crystal & symmetry & case & functional & remark & result \\
\hline
GeSi7C2 & P1 & - & GFN1-xTB (tight binding) & - & volume 17.6 Å³/atom \\
TiTaNb$_{3}$ & P-1 & neutral Ti-on-Nb antisite (TiNb) (next to 4 Nb, 2 Ta and 2 Ti), 30-site supercell, all Δμ = 0 relative to the elemental phases & hybrid DFT (HSE06) & doubtful: it includes the strain energy of another functional's geometry & formation energy 0.26 eV \\
Ca2SCl2 & R-3m & sheet, 2 layers & r2SCAN+D3(BJ) & - & ionization potential 7.39 eV \\
Fe6Co5NiPt2 & Amm2 & - & DFT (PBEsol) & - & formation energy 0.00 eV/atom \\
BaCdOPo & P6$_{3}$mc & - & r2SCANh & - & computed widest gap near the Fermi level 1.687 eV; computed gap between filled and empty levels 1.687 eV \\
IrRh$_{3}$ & I4/mmm & Mn incorporated on the Rh sublattice (MnRh) (site 1 of 2), 1-in-24 replacement & SevenNet-0 (machine-learned potential) & - & substitution energy 0.05 eV \\
Pd$_{2}$Ni$_{6}$N & Fm-3m & (111) face, 16.9 Å thick & MGGAC & - & work function 5.25 eV \\
Zr2WSi2 & P4/mbm & (100) surface, 6.7 Å film & hybrid DFT (HSE06) & - & computed band gap 0.00 eV \\
ScAgGa & P31m & neutral Sc-on-Ga antisite, 27-atom cell, from the pure elements & hybrid DFT (HSE06) & doubtful: it includes the strain energy of another functional's geometry & formation energy 0.52 eV \\
La$_{2}$Ru$_{3}$RhGe$_{4}$ & P-4m2 & neutral Ge vacancy defect (VGe) (next to 1 Ge and 4 Ru), 30-site supercell, all Δμ = 0 relative to the elemental phases & DFT (PBEsol) & - & formation energy 4.05 eV \\
W3Ta2MoAl2 & Pm & - & PET-OMAD-S (machine-learned potential) & - & formation energy -0.13 eV/atom \\
Sc$_{3}$Ag$_{3}$InSe$_{8}$ & R-3m & - & DFT (r2SCAN) & - & density of states within about 0.4 eV of the Fermi level 0.426 states/eV per atom \\
stannite-type Cu$_{2}$CdSnTe$_{4}$ & - & Ga incorporated on the Cd sublattice (GaCd), 1-in-4 replacement & hybrid DFT (HSE06) & doubtful: it includes the strain energy of another functional's geometry & substitution energy 0.81 eV \\
Y$_{5}$GaAl$_{4}$ & P4/mmm & - & r2SCAN+SOC & - & density of states within about 0.2 eV of the Fermi level 0.343 states/eV per atom \\
HfTi$_{3}$N$_{4}$ & I4/mmm & neutral Ti vacancy defect (VTi) (site 2 of 2), simulation box of 32 atoms & DFT (r2SCAN) & - & mean outward shift of the defect site's first shell of neighbours 0.073 Å; largest shift of a host atom 0.087 Å \\
Nb2FeB2 & P4/mbm & - & DFT (PBEsol) & - & density of states within about 0.4 eV of the Fermi level 0.530 states/eV per atom; spin polarisation near the Fermi level 37.85 %; largest spin moment on one atom 1.623 μB \\
BeZnTe$_{2}$ & Cm & - & SCAN+rVV10 & - & hole mass (harmonic mean over directions) 0.281 m_e \\
FeCo6Ga3 & P21/m & (010) surface, 4.0 Å film & hybrid DFT (HSE06) & - & work function 4.39 eV \\
hafnium germanate & Cmmm & neutral O vacancy defect (VO) (next to 1 Ge and 2 Hf), simulation box of 24 atoms & HSE06@PBE & - & computed widest gap near the Fermi level 3.036 eV; computed gap between filled and empty levels 3.036 eV \\
theta-alumina & - & Re incorporated on the Al sublattice (ReAl) (4-fold site), doped with 6.25% rhenium & r2SCAN+rVV10 & - & net spin moment of the cell 2 μB; largest spin moment on one atom 1.075 μB \\
Mg3La & - & (0001) film, about 8 Å thick, with Cd for the outermost La & hybrid DFT (HSE06) & - & work function 3.35 eV \\
Ba2V2O5 & P4/mmm & - & r2SCAN+D3(BJ) & - & density of states within about 0.4 eV of the Fermi level 0.529 states/eV per atom \\
YRuSn$_{2}$ & Cmcm & (001) face, 14.7 Å thick & DFT (r2SCAN) & - & density of states within about 0.2 eV of the Fermi level 0.493 states/eV per atom \\
VW$_{3}$ & Immm & - & BLYP & doubtful: the average over energy may be far from the value at the Fermi level itself, and can even change the other way & density of states within about 0.4 eV of the Fermi level 0.475 states/eV per atom \\
Zr$_{2}$Ta$_{2}$WC$_{5}$ & Cm & Al incorporated on the Zr sublattice (AlZr) (site 2 of 2), 1-in-6 replacement & r2SCAN+SOC & - & density of states within about 0.4 eV of the Fermi level 0.266 states/eV per atom \\
SbS$_{2}$ & C2/m & 2D form, 4 ML & r2SCAN+D3(BJ) & - & ionization potential 4.93 eV \\
Ag$_{2}$CdSiSSe$_{3}$ & Cm & - & DFT (PBEsol) & - & hole mass (harmonic mean over directions) 0.660 m_e; shear modulus (Hill average) 16.04 GPa; Young's modulus (Hill average) 44.12 GPa; Poisson's ratio (Hill average) 0.375; longitudinal speed of sound in a polycrystal 3.852 km/s \\
CsClF$_{2}$ & Pnnm & - & DFT-LDA & - & computed band gap 3.81 eV \\
Co2Ag3Cu & P3m1 & (11-20) surface, 5.4 Å film & DFT (PBEsol) & - & mean distance to the nearest neighbour 2.437 Å; distance between the film's outermost nuclei 4.345 Å; shortest distance between two atoms 2.170 Å \\
NbSn$_{2}$Se$_{3}$S$_{3}$ & Cm & - & r2SCAN+D3(BJ) & - & density 5.069 g/cm³; mean distance to the nearest neighbour 2.553 Å; lattice constant a 13.64 Å; lattice constant b 3.653 Å; lattice constant c 9.009 Å; β of the conventional cell 104.5 ° \\
A15 Mo$_{3}$Pt & - & - & vdW-DF-cx & - & density of states within about 0.4 eV of the Fermi level 1.023 states/eV per atom \\
Hf$_{5}$In$_{2}$ & P-1 & - & hybrid DFT (HSE06) & - & density of states within about 0.4 eV of the Fermi level 0.679 states/eV per atom \\